Q: What does HSE06 give for As_P^{0} in orthorhombic ordered InP0.25As0.75 (space group Pmn2_1) (32-atom simulation cell, with respect to the elemental phases) (remark: doubtful: it includes the strain energy of another functional's geometry)?
A: The formation enthalpy is -0.11 eV.

Task: estimate the HSE06 result for a neutral Al vacancy in Ga3AlP2Sb2 (space group Cmm2) (32-atom cell, from the pure elements) (remark: doubtful: it includes the strain energy of another functional's geometry).
Answer: formation enthalpy 3.28 eV

Q: What does rMS-RPBEl give for v_Ni^{0} (site 4 of 4) in monoclinic Sc3Ni7P4 (space group C2/m) (28-atom simulation cell, with respect to the elemental phases) (remark: doubtful: it includes the strain energy of another functional's geometry)?
A: The formation enthalpy is 1.34 eV.

Q: What does r²SCAN+SOC give for a neutral Ba vacancy (site 4 of 4) in Ba4Au3Al (space group Pmm2) (32-atom cell, from the pure elements) (remark: doubtful: it includes the strain energy of another functional's geometry)?
A: The formation enthalpy is 1.80 eV.

Q: What does LDA give for v_Li^{0} in hexagonal LiBaP (space group P-6m2) (54-atom simulation cell, with respect to the elemental phases) (remark: doubtful: it includes the strain energy of another functional's geometry)?
A: The formation enthalpy is 1.83 eV.

Task: estimate the HSE06 result for a neutral La vacancy in LaAuGa2 (space group R-3m) (32-atom cell, from the pure elements) (remark: doubtful: it includes the strain energy of another functional's geometry).
Answer: formation enthalpy 4.02 eV

Q: What does PBEsol give for v_Sb^{0} in rhombohedral Mg3Pd4Sb (space group R-3m) (32-atom simulation cell, with respect to the elemental phases)?
A: The formation enthalpy is 2.50 eV.

Q: What does r2SCAN give for a neutral Y vacancy (6-fold site) in Y4ZnN3 (space group P63/mmc) (48-atom cell, from the pure elements)?
A: The formation enthalpy is 4.51 eV.

Task: estimate the MACE-MPA-0 (machine-learned potential) result for v_Al^{0} in monoclinic AlNbO4 (space group P2/c) (48-atom simulation cell, with respect to the elemental phases).
Answer: formation enthalpy 11.45 eV

Task: estimate the r²SCAN+rVV10 result for a neutral Ni vacancy in ZrCo3Ni3Ge6 (space group P31m) (39-atom cell, from the pure elements).
Answer: formation enthalpy 0.88 eV

Task: estimate the r2SCAN result for Li_i^{0} in tetragonal GaGe2Sb (space group I-42d) (32-atom simulation cell, with respect to the elemental phases).
Answer: formation enthalpy 0.00 eV

Task: estimate the r2SCAN result for a neutral Hf-on-Sc antisite in Sc2HfZn6 (space group P6/mmm) (27-atom cell, from the pure elements).
Answer: formation enthalpy 0.43 eV

Task: estimate the GAM result for v_Bi^{0} (12-fold site) in tetragonal Ba2GeBi5 (space group I4mm) (32-atom simulation cell, with respect to the elemental phases) (remark: doubtful: it includes the strain energy of another functional's geometry).
Answer: formation enthalpy 0.34 eV

Q: What does r2SCAN give for Pd_Yb^{0} in CsCl-type YbPd (Pd-rich limit, 32-atom supercell)?
A: The formation enthalpy is -0.49 eV.

Task: estimate the PBEsol result for a neutral Ge-on-N antisite (site 2 of 2) in Zr8Ge2C3N3 (space group P-3m1) (48-atom cell, from the pure elements).
Answer: formation enthalpy 4.73 eV

Task: estimate the LDA result for v_N^{0} in rhombohedral YScN2 (space group R-3m) (28-atom simulation cell, with respect to the elemental phases) (remark: doubtful: it includes the strain energy of another functional's geometry).
Answer: formation enthalpy 4.14 eV